Simulation summary

Compound  Symmetry  System  Theory  Remark  Result  expt.
B20 MnSi  -  +1% (001) biaxial strain, out-of-plane dimension fixed  revTPSS  -  electronic DOS in a window of about ±0.2 eV centered on the Fermi energy 0.531 states/eV per atom; spin polarization near the Fermi level -71.30 %; maximum atom-resolved spin moment 1.061 Bohr magnetons  unstrained MnSi (cubic B20, P213): ordered moment 0.4 μB (for Mn, helimagnetic ordered state)
ordered Zr₀.₅Ti₀.₅Ni  Pm, monoclinic  -  GGA-PBEsol  -  electronic DOS in a window of about ±0.2 eV centered on the Fermi energy 0.765 states/eV per atom; avg. Fermi velocity v_F 2.310 10⁵ m/s  -
ordered W₀.₈Mo₀.₂N  Cm, monoclinic  -  r²SCAN  -  electronic DOS in a window of about ±0.2 eV centered on the Fermi energy 0.508 states/eV per atom  -
face-centered cubic Au  -  +0.8% uniaxial deformation along [001]  GGA-PBEsol  -  electronic DOS in a window of about ±0.2 eV centered on the Fermi energy 0.285 states/eV per atom; avg. Fermi velocity v_F 13.36 10⁵ m/s; strain energy 0.116 meV atom⁻¹; uniaxial normal stress (compression negative) 0.277 GPa  -
NbMo  Cmmm  -  GGA-PBE  -  electronic DOS in a window of about ±0.2 eV centered on the Fermi energy 0.631 states/eV per atom; avg. Fermi velocity v_F 7.461 10⁵ m/s  -
RhAl₃  P6̄m2, hexagonal  -  GGA-PBE  -  electronic DOS in a window of about ±0.2 eV centered on the Fermi energy 0.485 states/eV per atom; avg. Fermi velocity v_F 5.335 10⁵ m/s  -
tetragonal SnO  -  biaxial ε_∥ = +0.8%, (100) plane  PBE+D3(BJ)  -  electronic DOS in a window of about ±0.2 eV centered on the Fermi energy 0.032 states/eV per atom; strain energy 0.066 meV atom⁻¹; half-trace of the in-plane stress tensor (compression negative) 0.244 GPa  -
La2PtO4  I4/mmm  on the lattice of La2NiO4  GGA-PBEsol  -  electronic DOS in a window of about ±0.2 eV centered on the Fermi energy 0.151 states/eV per atom  -
V₂Ir₃Cu₃  P4̄m2, tetragonal  15 GPa  GGA-PBEsol  -  electronic DOS in a window of about ±0.2 eV centered on the Fermi energy 0.943 states/eV per atom  -
NbWMo6  Pmmm  +3.6% uniaxial strain along [100], other dimensions held  GGA-PBE  -  electronic DOS in a window of about ±0.2 eV centered on the Fermi energy 0.545 states/eV per atom; uniaxial normal stress (compression negative) 14.55 GPa  -
Ta₃W₄  R3, rhombohedral  [11̄00]–[112̄0] shear strain: +1.5%  r²SCAN  -  electronic DOS in a window of about ±0.2 eV centered on the Fermi energy 0.650 states/eV per atom  -
PdPtSbAs  P3m1  -  LDA  -  electronic DOS in a window of about ±0.2 eV centered on the Fermi energy 0.532 states/eV per atom; avg. Fermi velocity v_F 6.259 10⁵ m/s  -
alpha-Sn  -  -1.5% uniaxial deformation along [111]  GGA-PBEsol  -  electronic DOS in a window of about ±0.2 eV centered on the Fermi energy 0.064 states/eV per atom; strain energy 1.574 meV atom⁻¹; uniaxial normal stress (compression negative) -0.921 GPa  -
SbNbO4  P4/mmm  -  r²SCAN  doubtful  electronic DOS in a window of about ±0.2 eV centered on the Fermi energy 0.285 states/eV per atom  -
Sb₂B₃N₅  R3m, rhombohedral  10 GPa  GGA-PBEsol  -  electronic DOS in a window of about ±0.2 eV centered on the Fermi energy 0.242 states/eV per atom  -
IrPt  Pm-3m  -  GGA-PBE  -  electronic DOS in a window of about ±0.2 eV centered on the Fermi energy 1.558 states/eV per atom  -
SrCaRuO₄  I4mm, tetragonal  -  GGA-PBE  -  electronic DOS in a window of about ±0.2 eV centered on the Fermi energy 0.461 states/eV per atom  -
Ge₂SiC  P3m1, trigonal  12 GPa  LDA  doubtful  electronic DOS in a window of about ±0.2 eV centered on the Fermi energy 0.259 states/eV per atom  -
CdIn₂SnO₆  P6̄m2, hexagonal  using the CdIn₂GeO₆ cell parameters  GGA-PBEsol  -  electronic DOS in a window of about ±0.2 eV centered on the Fermi energy 0.109 states/eV per atom  -
TiPtSe₄  P3̄m1, trigonal  using the CrPtSe₄ cell parameters  rev-vdW-DF2  -  electronic DOS in a window of about ±0.2 eV centered on the Fermi energy 0.322 states/eV per atom  -
TiW  Cmme  -  GGA-PBE  -  electronic DOS in a window of about ±0.2 eV centered on the Fermi energy 1.391 states/eV per atom; avg. Fermi velocity v_F 2.882 10⁵ m/s  -
LaAg3Si2  P6/mmm  -  rSCAN  -  electronic DOS in a window of about ±0.2 eV centered on the Fermi energy 0.429 states/eV per atom  -
Ta  Im3̄m, cubic  20 GPa  GGA-PBEsol  -  electronic DOS in a window of about ±0.2 eV centered on the Fermi energy 1.234 states/eV per atom; avg. Fermi velocity v_F 6.534 10⁵ m/s; Drude ħω_p (rms average over x, y and z) 9.620 eV; orientation-averaged ρλ product 3.935 10⁻¹⁶ Ω m²  Ta (Im-3m) at ambient pressure: plasma energy 6.2 eV
PdMn  Pm3̄m, cubic  using the NiMn cell parameters  GGA-PBEsol  -  electronic DOS in a window of about ±0.2 eV centered on the Fermi energy 0.799 states/eV per atom; avg. Fermi velocity v_F 4.534 10⁵ m/s; spin polarization near the Fermi level -37.29 %; maximum atom-resolved spin moment 3.510 Bohr magnetons; Drude ħω_p (rms average over x, y and z) 7.241 eV; orientation-averaged ρλ product 5.953 10⁻¹⁶ Ω m²  unstrained PdMn (P4/mmm): ordered moment 4.4 μB (for Mn, neutron diffraction)
AgSbSe₂  R3̄m, rhombohedral  -  LDA  -  electronic DOS in a window of about ±0.2 eV centered on the Fermi energy 0.186 states/eV per atom; avg. Fermi velocity v_F 5.521 10⁵ m/s  -
InFeO₃  R3̄c, rhombohedral  using the InAlO₃ cell parameters  r²SCAN  -  electronic DOS in a window of about ±0.2 eV centered on the Fermi energy 0.412 states/eV per atom; spin polarization near the Fermi level -42.36 %; maximum atom-resolved spin moment 3.809 Bohr magnetons  -
NiAs-type MoN  P63/mmc  +0.5% uniaxial strain along [0001]  WC  -  electronic DOS in a window of about ±0.2 eV centered on the Fermi energy 0.810 states/eV per atom; avg. Fermi velocity v_F 3.587 10⁵ m/s  -
ordered Hf₀.₂₅Ti₀.₇₅Si  Pm, monoclinic  +3% uniaxial deformation along [010]  GGA-PBE  -  electronic DOS in a window of about ±0.2 eV centered on the Fermi energy 0.298 states/eV per atom; strain energy 8.153 meV atom⁻¹; uniaxial normal stress (compression negative) 5.765 GPa  -
ordered Sn₀.₅Ge₀.₅  F4̄3m, cubic  [110]–[001] shear strain: +0.75%  GGA-PBE  -  electronic DOS in a window of about ±0.2 eV centered on the Fermi energy 0.055 states/eV per atom; strain energy 0.154 meV atom⁻¹; τ 0.233 GPa  -
tetragonal WSi₂  -  biaxial ε_∥ = -2%, (001) plane  revTPSS  -  electronic DOS in a window of about ±0.2 eV centered on the Fermi energy 0.095 states/eV per atom  -
LaNiGa₂  Cmmm, orthorhombic  3 GPa  r²SCAN  -  electronic DOS in a window of about ±0.2 eV centered on the Fermi energy 0.645 states/eV per atom  -
Au₄N₃Br₂Cl  C2, monoclinic  -  GGA-PBE  doubtful  electronic DOS in a window of about ±0.2 eV centered on the Fermi energy 0.285 states/eV per atom  -